PW91+U gives Mg substituting for Mn (site 2 of 2) in Li2Mn3NbO8 (space group C2/m) (1 in 6) (remark: doubtful: the moment doesn't fit the electron count, so bands are partly filled on this k-mesh) a M_tot per cell of 11.29 μB and a largest local magnetic moment (spin contribution) of 3.730 μB.
r2SCAN+rVV10 gives Sn substituting for Bi in Na3BiO4 (space group P2/c) (1 in 4) a M_tot per cell of 1 μB and a largest local magnetic moment (spin contribution) of 0.408 μB.
PBE+D3(BJ) predicts that Br at the Se position (site 2 of 2) in Al₄TeSe₂S (space group P3m1) (1 in every 8 substituted) (remark: doubtful: the moment doesn't fit the electron count, so bands are partly filled on this k-mesh) has a M_tot per cell of 0.779 μB and a largest local magnetic moment (spin contribution) of 0.040 μB.
PBE0 gives a neutral vacancy on the Se sublattice in rock salt lead monoselenide (space group Fm3̄m) (supercell size: 32 atoms) (remark: doubtful) a M_tot per cell of 0.000 μB.
LDA+U gives Mo substituting for Ta in Ba4Ta2O9 (space group P63/m) (1 in 4) a M_tot per cell of 0.998 μB and a largest local magnetic moment (spin contribution) of 0.777 μB.
r2SCAN+rVV10 gives a neutral vacancy on the H sublattice in H₂NiO₂ (space group P3̄m1) (supercell size: 45 atoms) a M_tot per cell of 17 μB and a largest local magnetic moment (spin contribution) of 1.678 μB.
revPBE predicts that Li at the Zn position in ZnCd₂Te₃ (space group P3m1) (1 in every 4 substituted) (remark: doubtful) has a M_tot per cell of 0.134 μB and a largest local magnetic moment (spin contribution) of 0.008 μB.
WC gives a neutral Mg vacancy in MgCdSnSiO6 (space group R3) (70-atom cell) a M_tot per cell of 1.998 μB and a largest local magnetic moment (spin contribution) of 0.113 μB.
DFT-LDA gives a neutral N self-interstitial in Ga₂InN₃ (space group I4̄m2) (+2% biaxial strain in the (001) plane of the ordered structure, 30-atom supercell) a M_tot per cell of 0.926 μB and a largest local magnetic moment (spin contribution) of 0.370 μB.
SCAN predicts that a neutral vacancy on the Sb sublattice in skutterudite cobalt triantimonide (supercell size: 32 atoms) (remark: doubtful) has a M_tot per cell of 1.029 μB.
PBE+U gives vanadium at the W position in MoWO₆ (space group P4mm) (1 in every 4 substituted) (remark: doubtful) a M_tot per cell of 0.108 μB and a largest local magnetic moment (spin contribution) of 0.010 μB.
DFT (PBE) gives a neutral vacancy on the O sublattice (next to 1 Ti) in tetragonal perovskite barium metatitanate (supercell size: 30 atoms) (remark: doubtful: the moment doesn't fit the electron count, so bands are partly filled on this k-mesh) a M_tot per cell of 1.55 μB and a largest local magnetic moment (spin contribution) of 0.279 μB.
LAK gives Ga at the Si position in alpha-quartz silicon(IV) oxide (space group P3₂21) (x_Ga = 11.1%) a M_tot per cell of 1 μB and a largest local magnetic moment (spin contribution) of 0.202 μB.
AM05 predicts that Ru at the Fe position in filled skutterudite Fe₄SrSb₁₂ (x_Ru = 25%) has a M_tot per cell of 1.88 μB and a largest local magnetic moment (spin contribution) of 0.726 μB.
HSEsol predicts that a neutral vacancy on the As sublattice (site 1 of 2) in Al₃PAs₂ (space group Cc) (supercell size: 36 atoms) (remark: doubtful) has a M_tot per cell of 0.000 μB and a largest local magnetic moment (spin contribution) of 0.000 μB.
DFT (PBE) predicts that a neutral As vacancy (site 3 of 3) in Al4As3Sb (space group P3m1) (32-atom cell) (remark: doubtful) has a M_tot per cell of 0.307 μB and a largest local magnetic moment (spin contribution) of 0.015 μB.
r2SCAN+D4 predicts that a neutral vacancy on the Sb sublattice in BiSbSeTe₂ (space group P1̄) (supercell size: 30 atoms) (remark: doubtful) has a M_tot per cell of 0.415 μB and a largest local magnetic moment (spin contribution) of 0.124 μB.
PBE+D3(BJ) predicts that Cl substituting for Se (site 1 of 3) in W3MoS5Se3 (space group P3m1) (1 in 9) (remark: doubtful) has a M_tot per cell of 0.187 μB and a largest local magnetic moment (spin contribution) of 0.029 μB.
DFT (PBE) gives a neutral vacancy on the O sublattice (3-fold site) in AlFeBi₂O₆ (space group R3) (supercell size: 30 atoms) a M_tot per cell of 13 μB and a largest local magnetic moment (spin contribution) of 3.783 μB.
DFT-LDA gives Co substituting for In in InGaSe2 (space group R3m) (1 in 7) (remark: doubtful) a M_tot per cell of 2.074 μB.
HSE06 hybrid DFT predicts that Cd at the Ga position in GaIn₂Sb₃ (space group I4̄m2) (1 in every 5 substituted) (remark: doubtful) has a M_tot per cell of 3 μB.
PBEsol+U gives Zn at the Cu position in CuRbTe (space group P4/nmm) (biaxial ε∥ = +1% on (001), 25% Zn) (remark: doubtful) a M_tot per cell of 0.268 μB and a largest local magnetic moment (spin contribution) of 0.050 μB.
DFT (PBE) predicts that F substituting for O in delafossite LaCuO2 (space group R-3m) (1 in 16) (remark: doubtful) has a M_tot per cell of 0.481 μB and a largest local magnetic moment (spin contribution) of 0.062 μB.
RPBE predicts that a neutral vacancy on the N sublattice (next to 3 Si) in Ge₃Si₃N₈ (space group P6̄) (supercell size: 28 atoms) (remark: doubtful) has a M_tot per cell of 1 μB.
LDA+U gives a neutral vacancy on the vanadium sublattice in magnesium metavanadate (space group C2/m) (supercell size: 27 atoms) a M_tot per cell of 0.999 μB and a largest local magnetic moment (spin contribution) of 0.746 μB.
HSE06 hybrid DFT predicts that I at the Te position in a sheet of HfSeTe (x_I = 14.3%) (remark: doubtful) has a M_tot per cell of 1 μB and a largest local magnetic moment (spin contribution) of 0.212 μB.
DFT (PBE) predicts that a neutral vacancy on the Sb sublattice (site 2 of 2) in SrBaSb₄O₁₂ (space group P2/m) (supercell size: 36 atoms) has a M_tot per cell of 5 μB and a largest local magnetic moment (spin contribution) of 0.661 μB.
PW91 predicts that C at the P position in boron subphosphide (space group R3̄m) (1 in every 4 substituted) (remark: doubtful) has a M_tot per cell of 0.500 μB and a largest local magnetic moment (spin contribution) of 0.010 μB.
r2SCAN+rVV10 gives Cu substituting for Co in CoCl2 (space group C2/m) (1 in 12) a M_tot per cell of 2 μB and a largest local magnetic moment (spin contribution) of 2.598 μB.
vdW-DF-cx gives a neutral Al-on-P antisite in AlIn₂PAs₂ (space group Cm) (supercell size: 36 atoms) (remark: doubtful) a M_tot per cell of 0.228 μB and a largest local magnetic moment (spin contribution) of 0.065 μB.
HSE06 hybrid DFT gives Y substituting for Ba in BaH2 (space group Pnma) (1 in 8) (remark: doubtful) a M_tot per cell of 1 μB.
DFT-LDA predicts that a neutral Ga-on-S antisite in a sheet of gallium monosulfide (supercell size: 36 atoms) (remark: doubtful) has a M_tot per cell of 0.999 μB.